wurtzite GaN, Cd-for-Ga substitution neighboring a Cd-for-Ga substitution, spin-polarized, total moment 1 μB at charge state -1 and 0 μB at charge state -2 / HISS (remark: the pair isn't bound at some charges) / mass-weighted displacement ΔQ between the charge states (-1/-2): 1.61 amu^½ Å / largest displacement of an atom between the charge states (-1/-2): 0.08 Å
holmium-doped ZrO2, monoclinic P21/c polymorph, 6.25% cation-site substitution, 1.56% of O sites vacant as compensation, fully relaxed Zr30Ho2O63 supercell, one special quasi-random structure / HSE06 hybrid DFT / mean static permittivity (at fixed strain): 19.0 / lowest principal static permittivity (at fixed strain): 16.4 / middle principal static permittivity (at fixed strain): 19.5 / highest principal static permittivity (at fixed strain): 21.1
β-Ga2O3 (C2/m), Ti-for-Ga substitution neighboring an O monovacancy, 6 O around the Ga site (mean 2.00 Å) and 3 Ga around the O site (mean 1.87 Å), M = 1 μ_B for charge +2, 0 μ_B for charge +1, charge +2 in its metastable form / DD-r2SCAN (remark: one charge is never the lowest (negative U); the pair isn't bound at some charges; such barriers missed their lab check, and real ones can be far lower) / classical capture barrier from the configuration-coordinate curves (electron capture at charge +2): 0.51 eV / Marcus capture barrier (electron capture at charge +2): 0.48 eV
Al2O3 on InGa3Zn2O8 (both amorphous), In atom (bonded to 5 O at 2.00 to 2.23 Å; 2.8 Å from the defect's centre; 1.6 Å into the amorphous InGa3Zn2O8 from the interface) at an O vacancy with added 2 H (charge +4; 0.4 Å into the amorphous Al2O3 from the interface) in a stack / r2SCAN ΔSCF on HSE06 geometries (remark: atoms' shifts narrowly missed their lab check; one small model of the interface; includes a wider rearrangement of the stack; an unsure alignment; the passivant doesn't stay bonded at the defect) / core-level In 3d binding-energy shift (relative to the same atom without the defect): 1.19 eV
amorphous Ga-Zn mixed oxide with a molar Ga-to-Zn ratio of 1:1, O atom (bonded to 2 Ga and 1 Zn; 3.67 Å from the defect) at interstitial H (charge +1; as a hydroxyl; nearest metals Ga at 2.4 Å, Zn at 2.5 Å, Ga at 2.6 Å, Zn at 3.1 Å and Zn at 3.1 Å) / LAK on r2SCAN geometries (remark: such values missed their lab check; a learned potential made the glass; includes a lasting rearrangement of the glass) / quadrupole coupling C_Q of ¹⁷O: 5.34 MHz
zircon (ZrSiO4), Al-for-Si substitution neighboring H in an interstitial position, charge -1, spin 1/2, about C1 symmetry, nucleus: O with 1 H at 0.98 Å, 1 Al at 1.78 Å and 2 Zr at 2.25 to 2.35 Å, 2.25 Å from the atom with the most spin / DD-PBE0 on HSE06 geometries (remark: this charge is never the stable one) / isotropic ¹⁷O hyperfine coupling a: 4.19 MHz / axial ¹⁷O hyperfine coupling b (A∥ = a + 2b): -1.28 MHz / quadrupole coupling eQVzz/h of ¹⁷O: -6.29 MHz / net spin on the atom (in its Voronoi cell): 0.029 electrons
ferroelectric Pca2_1 Hf0.5Zr0.5O2(001) film sandwiched between Mo(110) electrodes under short-circuit conditions, 8 cation planes thick, ordered alloy, bcc Mo strained to fit the film, abrupt single-domain model, polarization counted from cubic fluorite, with Ti in place of all the outermost cations at its top interface, at the top electrode / PBEsol on r2SCAN+rVV10 geometries (remark: the same calculation in r2SCAN+rVV10 missed its lab check; includes any change in the interface's bonding) / change in the electron barrier on polarization switching (pointing away from the electrode minus toward it): -0.89 eV
alpha-quartz SiO2 (P3221), Ga on Si's site next to interstitial Li, charge -1, spin 1/2, about C1 symmetry, nucleus: O with 1 Si at 1.57 Å and 1 Ga at 1.85 Å, 1.85 Å from the atom with the most spin / HSE06 hybrid DFT (remark: this charge is never the stable one) / isotropic ¹⁷O hyperfine coupling a: -58.2 MHz / axial ¹⁷O hyperfine coupling b (A∥ = a + 2b): -5.92 MHz / quadrupole coupling eQVzz/h of ¹⁷O: -4.17 MHz / field-gradient asymmetry η: 0.53 / net spin on the atom (in its Voronoi cell): 0.043 electrons / net s spin on the atom (in its PAW sphere): 0.006 electrons
one additional S atom incorporated in an amorphous Ta2N matrix, average over simulation cells, zero-point energy not included / r2SCAN meta-GGA (remark: not checked against measurements; a most stable site has a host atom moved to another place, and a lower one may have been missed; an unconverged hop may be higher; for H in metallic glasses such barriers are mostly above the measured ones; a learned potential made the glass) / activation energy of diffusion: 3.90 eV
amorphous Ga-Zn mixed oxide with a molar Ga-to-Zn ratio of 2:1, Ga atom (bonded to 4 O at 1.80 to 1.92 Å), defect-free quenched configuration #8 / LAK on r2SCAN geometries (remark: such values missed their lab check; a learned potential made the glass) / quadrupole coupling C_Q of ⁷¹Ga: 29.3 MHz
O-precovered Ir(211) (3.7 O per nm²) with adsorbed CH, slab cell with a surface area of 1.09 nm² / rev-vdW-DF2 / shortest bond from adsorbate C to surface Ir: 2.01 Å / C-H bond length within the adsorbate: 1.10 Å
clean rutile GeO2(110), ordered monolayer of the amine C10H6F17N (R-NH2 → RNH2*, R = 1H,1H,2H,2H-perfluorodecyl), areal density 2.24 nm⁻², 2-molecule supercell / BEEF-vdW on rev-vdW-DF2 geometries (remark: this kind of calculation missed its lab check; sensitive to the slab's thickness; such changes were mostly too negative) / change in work function on coating (the step in the vacuum level, with no band bending): -1.55 eV
V_O in amorphous Ga-Sn-O (Ga:Sn = 1:1 at. ratio), average over sites / HSE06 hybrid DFT (remark: a learned potential made the glass; not checked against measurements) / lowest single-hop barrier (charge +2, the vacancy moves): 0.70 eV
amorphous In-Ga-Zn oxide (In:Ga:Zn = 3:1:1), Ga atom (bonded to 4 O at 1.81 to 1.86 Å), defect-free, quenched sample 6 / r2SCAN with semicore states (remark: such values missed their lab check; a learned potential made the glass) / quadrupole coupling C_Q of ⁷¹Ga: 17.5 MHz
alpha-Al2O3 (R-3c), interstitial Mn, charge +3, 2 unpaired electrons, no free-carrier scattering, 1e20 defects/cm³, averaged over directions / HSE06 (partly with r2SCAN force constants) + T-matrix and Boltzmann transport (remark: the same calculation in r2SCAN missed its lab check on dopants that give free carriers; the defect's scattering is probably a little low; leaves out scattering by the defect's spin or reorientation) / lattice thermal conductivity at 200 K: 44.3 W/(m K) / lattice thermal conductivity at 400 K: 20.4 W/(m K) / lattice thermal conductivity at 600 K: 14.0 W/(m K)
clean β-Si3N4(0001) slab, surface Si atom (bonded to 3 N, and to C of the adsorbate; 0.2 Å below the adsorbate-free surface's top heavy atom; one of 2 alike) beside reacted AlMe2(OiPr) (split into Al (on N), 2 × CH3 (on Si) and C3H7O (on Si)), coverage 0.67 × 10¹⁴ cm⁻² / r2SCAN+rVV10 (remark: the surface is metastable, as it has a lower form; other products may be lower) / shortest bond length Si-N: 1.72 Å / longest bond length Si-N: 1.79 Å / bond length Si-C (to the adsorbate): 1.87 Å
V_O + H near the interface of a-Al2O3 on a-SiO2, 1.2 Å into the a-Al2O3 from interface 2 / TASK (remark: one site in one model; a metastable level in HSE06; the passivant doesn't stay bonded at the defect; includes a wider rearrangement of the stack; an unsure charge correction; the same calculation in HSE06 missed its lab check) / transition level above valence band of amorphous Al2O3 (+3/+2): 2.54 eV
Sb_Zn-doped Zn2SnO4 (P4122) at 12.5% site fraction, 3.1×10²¹ Sb/cm³, r2SCAN cell dimensions of the dopant-free crystal, periodic neutral dopants on 4-coordinate sites with O ligands, local point group 2, spin-orbit effects excluded / HSE06 on r2SCAN geometries (remark: not checked against measurements; its carriers are neither clearly free nor bound) / shift of the valence band edge on doping (aligned at the host's cores): -0.077 eV / spectral weight kept by the valence band edge: 84 % / share of the valence band edge on Sb: 0.5 %
rutile SnO2 (P42/mnm), Ta migration by the vacancy mechanism, path: the lowest for long-range travel along one line, on Sn's site, paired with a vacancy of Sn, charge -3 / r2SCAN meta-GGA (remark: not checked against measurements) / lowest principal value of the saddle's elastic dipole less the ground state's orientation average (positive if it expands the crystal): -10.8 eV / middle principal value of the saddle's elastic dipole less the ground state's orientation average (positive if it expands the crystal): -6.1 eV / highest principal value of the saddle's elastic dipole less the ground state's orientation average (positive if it expands the crystal): 18.3 eV
otherwise Cl-covered Ge(001)-2×1, reaction GeCl4(g) → GeCl3* + Cl* (dissociative adsorption) at the two atoms of one dimer (bare Ge and bare Ge), 2.56 nm² cell / HSE06-D3(BJ)//r2SCAN+rVV10 with a ωB97M-V cluster correction (remark: r2SCAN+rVV10 missed its lab check on barriers) / activation barrier (from the adsorbed state): 0.80 eV / transition-state energy (relative to the separated reactants): 0.00 eV / reverse barrier: 1.93 eV / overall barrier (largest rise from any state to a later one): 0.80 eV
reconstructed clean m-HfO2(001) surface, subsequently with S substituted for O at 2.8 nm⁻², recoil ejection of Hf from the surface, kick along the outward normal to Hf, 4 Hf-O and 2 Hf-S bonds to the surface, 1.16 Å below the highest atom, 1.06 nm² cell at 0 K / r2SCAN meta-GGA (remark: on a coarse k-mesh that may miss the band edges) / calculated band gap of the slab (before the kick): 3.25 eV
Al–As bond oxidation in Al(OH)2(H2O)-AsH2 (AlAs cluster model) by aqueous H2O2, microsolvated by 3 additional H2O, c(etchant) = 1 mol/L, oxidation in multiple steps / PBE0-D3(BJ)/SMD//B3LYP-D4 (remark: this method missed its lab check; includes the metal's uptake of water; the metal may hold too few waters) / Gibbs energy of the reactant complex relative to the separated reactants (25 °C): -15.3 kJ/mol / Gibbs energy of the first transition state relative to the separated reactants (Al-O forms, 25 °C): 6.0 kJ/mol / Gibbs energy of the first intermediate relative to the separated reactants (with the bond whole and a new group other than water on the metal, 25 °C): 3.2 kJ/mol / Gibbs energy of the second transition state relative to the separated reactants (2 H transfers, 25 °C): 9.2 kJ/mol / Gibbs energy of the second intermediate relative to the separated reactants (with the bond whole and a new group other than water on the metal, 25 °C): -11.8 kJ/mol / Gibbs energy of the third transition state relative to the separated reactants (As-O forms, Al-As breaks, O-O breaks and H transfer, 25 °C): 34.2 kJ/mol
Mg1 O1 (Fm-3m), O primary knock-on atom (PKA), 6-fold coordinated by Mg, 184 atoms in the cell, 0 K, knock-on direction ≈3° from [211] and 33° from an outward bond vector, Mg atom 1.8 Å ahead and 1.1 Å off that line, one run with recoil energy 42.8 eV / r2SCAN molecular dynamics / potential energy over the perfect crystal's (at 2.48 fs): 2.28 eV / potential energy over the perfect crystal's (at 3.98 fs): 6.66 eV / potential energy over the perfect crystal's (at 5.53 fs): 12.53 eV / potential energy over the perfect crystal's (at 8.42 fs): 14.75 eV / potential energy over the perfect crystal's (at 12.42 fs): 17.46 eV / potential energy over the perfect crystal's (at 19.14 fs): 16.99 eV
aqueous cleavage of the Si-N bond of Si(OPO(OH)2)(OH)2-NHSiH3 (a cluster model of nitride in phosphoric acid) by HF with H3PO4, 1 M pre-complexed etchant, +3 explicit H2O, associative route / PBE0-D3(BJ)/SMD//B3LYP-D4 (remark: this method missed its lab check) / Gibbs energy of the reactant complex relative to the separated reactants (25 °C): -14.6 kJ/mol / Gibbs energy of the first transition state relative to the separated reactants (Si-O forms, 25 °C): 15.9 kJ/mol / Gibbs energy of the first intermediate relative to the separated reactants (adduct, 25 °C): -19.7 kJ/mol / Gibbs energy of the second transition state relative to the separated reactants (Si-F forms and H transfer, 25 °C): 12.7 kJ/mol / Gibbs energy of the second intermediate relative to the separated reactants (adduct, 25 °C): -43.8 kJ/mol / Gibbs energy of the third transition state relative to the separated reactants (Si-O breaks, 25 °C): 3.6 kJ/mol